DFT results

H-covered Si(110) with one adatom bound to each topmost Si, etch step (*Si)(*SiH)2SiCl + H2O(g) → (*Si)(*SiH)SiCl(OH) + *SiH2 (H2O breaking the Si-Si chain bond), cell area 1.25 nm²
functional: transition-state theory on HSE06-D3(BJ)//r2SCAN+rVV10 with a CCSD(T) cluster correction
remark: r2SCAN+rVV10 missed its lab check on barriers
log10 of the reaction rate per free site in s⁻¹ from the gas phase at 1 Torr and 25 °C: -40.7
log10 of the reaction rate per free site in s⁻¹ from the gas phase at 1 Torr and 250 °C: -22.2
log10 of the reaction rate per free site in s⁻¹ from the gas phase at 1 Torr and 600 °C: -12.1
log10 of the forward rate constant (s⁻¹) at 25 °C, starting from the adsorbed reactant: -34.5